DFT results

## SnAs [R3m], sheet, 1 layer
r²SCAN+D3(BJ) results
ionization energy: 5.61 eV